Simulation summary

At the GGA-PBEsol level, a neutral yttrium vacancy in yttrium orthoaluminate (Imma) (supercell size: 40 atoms) shows an average displacement of first-nearest-neighbor atoms away from the defect site of 0.160 Å and a largest atomic shift in the host crystal of 0.171 Å.